Calculated properties

LaLu3S4TeSe (space group P1) by SG4 → ΔH_mix relative to Lu4S4TeSe (C2/m) and La4S4TeSe (C2/m) 19.15 meV atom⁻¹